Calculations on monoclinic C4H12N6 (space group P21/c) with r²SCAN+rVV10 yield an electron mass (along b) of 1.1 m_e, an electron mass (at 13° from a) of 1.6 m_e and an electron mass (at 13° from the normal to the ab plane) of 4.4 m_e. Calculations on tetragonal In4Sr3Ba (space group P4/mmm) with r2SCAN yield an electrons per atom (filled shells, Ba 5p) of 5.9, a band centre from the Fermi level (filled shells, Ba 5p) of -13.92 eV, an electrons per atom (filled shells, In 5s) of 1.6, a band centre from the Fermi level (filled shells, In 5s) of -5.11 eV, an electrons per atom (filled shells, In 5p) of 2.6 and a band centre from the Fermi level (filled shells, In 5p) of -1.16 eV. Calculations on tetragonal Au6SrGe2 (space group P4/mmm) with r2SCAN yield a permittivity at 633 nm (ε1) of -5.3 and a permittivity at 633 nm (ε2) of 19. With r²SCAN+U+rVV10, we obtain for RbZn2MnCl8 (space group P-1) a Curie temperature of 4.6 K, a mean field temperature of 7.6 K, a Curie Weiss temperature of 7.6 K, a magnon bandwidth of 2.2 meV, a spin wave stiffness of 4.9 meV Å² and an exchange stiffness of 0.03 pJ/m. Calculations on Sr3GeO5 (space group I4cm) with r2SCAN yield a distance to the next valence band of 0.00 eV. With r2SCAN, we obtain for ScIrPtSn (space group F-43m) a plasma frequency of 5.32 eV, a rms Fermi velocity of 5.70 ×10⁵ m/s and a resistivity times mean free path of 10.4 ×10⁻¹⁶ Ω m². Calculations on rhombohedral EuC2O2N2 (space group R3c) with r2SCAN yield an electrons per atom (filled shells, O 2p) of 4.5, a band centre from the valence band top (filled shells, O 2p) of -6.69 eV, an electrons per atom (filled shells, N 2p) of 3.0 and a band centre from the valence band top (filled shells, N 2p) of -5.79 eV. Calculations on Ir2SnSb (space group Pmc21) with r2SCAN yield a resistivity times mean free path along worst axis of 37.2 ×10⁻¹⁶ Ω m². Calculations on monoclinic PuAcLiO5 (space group C2/c) with r2SCAN yield a hole mass (along b) of 33 m_e. With r2SCAN, we obtain for tetragonal In3PtCa (space group I4mm) a reflectance (450 nm) of 52 %, a reflectance (550 nm) of 55 %, a reflectance (633 nm) of 54 % and a reflectance (650 nm) of 55 %. Calculations on orthorhombic Ba3B2N4 (barium nitridoborate) (space group Immm) with r2SCAN yield a field gradient Vzz (B) of -3.41 ×10²¹ V/m², a field gradient's asymmetry (B) of 0.01, a quadrupole coupling size (B) of 3.35 MHz, a highest NQR line (B) of 1.67 MHz, a field gradient Vzz (N) of -2.04 ×10²¹ V/m² and a field gradient's asymmetry (N) of 0.07. With r2SCAN, we obtain for cubic AlCo4Sc (space group F-43m) a colour CIELAB (L*) of 80, a colour CIELAB (a*) of 5, a colour CIELAB (b*) of 2 and a colour CIELAB (C*) of 5. Calculations on YVF7 (space group P21/c) with r²SCAN+U yield a gap slope with pressure of -18.1 meV/GPa, a calculated gap slope with log volume of 0.95 eV, a calculated least direct gap slope with log volume of 1.06 eV, a log moment slope with log volume of 0.17 and a hydrostatic bulk modulus of 52.3 GPa. With r2SCAN, we obtain for monoclinic Rh3Ac4 (space group C2/m) a volume of 31 Å³ per atom. Calculations on epsilon-bismuth oxide with r2SCAN yield an elastic constant (C11) of 24.4 GPa, an elastic constant (C12) of 15.6 GPa, an elastic constant (C13) of 13.1 GPa, an elastic constant (C22) of 132 GPa, an elastic constant (C23) of 5.9 GPa and an elastic constant (C33) of 74.2 GPa. Calculations on Co6(P3O10)(P2O7)2 (space group P21/m) with r²SCAN+U yield a mean Bader basin volume (Co) of 9.5 Å³, a mean Bader basin volume (P) of 2.8 Å³ and a mean Bader basin volume (O) of 14.1 Å³.